PBEsol gives CoRu (P4/nmm) a density of states within about 0.2 eV of the Fermi level of 1.323 states/eV per atom, a mean Fermi velocity of 3.732 10⁵ m/s, a spin polarisation near the Fermi level of -12.87 %, a largest spin moment on one atom of 1.242 μB, a Drude plasma energy (mean over directions) of 7.429 eV and a Drude plasma energy (in the basal plane) of 7.818 eV.
EAM (force field) predicts that TiWAl$_6$ (P4/mmm) (-2.4% biaxial strain in the (001) plane, other dimensions held) (remark: doubtful: it relaxed to a cell whose proportions differ from the given one's by over 8%; without LO-TO splitting) has a top optical phonon of 316 cm-1.
HSE06@PBE gives a two-dimensional crystal of PtS$_2$ (+1.2% biaxial strain in its plane) an electron affinity of 4.49 eV.
PBEsol predicts that LiBS$_2$ (P3m1) (-2% uniaxial strain along [0001]) (remark: doubtful: the k-points may have missed a band edge, or a crossing of bands) has a mean electron mass of 0.40 m_e.
PET-MAD-S 1.6 (machine-learned potential) gives PbSiGe$_2$ (P3m1) (+1.5% biaxial strain in the (0001) plane, other dimensions held) an energy relative to the unstrained cell of 4.667 meV/atom and a mean in-plane stress, positive in tension of 1.836 GPa.
r2SCAN gives NbWSi$_4$ (C2/m) (-2% biaxial strain in the (001) plane) a density of states within about 0.2 eV of the Fermi level of 0.253 states/eV per atom, an energy relative to the unstrained cell of 16.41 meV/atom and a mean in-plane stress, positive in tension of -9.434 GPa.
PBEsol gives ordered LiTa$_{0.5}$Nb$_{0.5}$Se$_3$ (P4/m) an energy of formation of -0.68 eV/atom.
optB88-vdW gives Ni (Fm-3m) a density of states within about 0.2 eV of the Fermi level of 1.687 states/eV per atom, a mean Fermi velocity of 2.733 10⁵ m/s, a spin polarisation near the Fermi level of -79.73 %, a shear modulus (Hill average) of 89.19 GPa, a Young's modulus (Hill average) of 232.8 GPa and an elastic constant C11 of 274.5 GPa. As measured, it has a shear modulus of 78 GPa (approximate value), a Young's modulus of 199.5 GPa (soft) and a C11 of 245 GPa (fcc).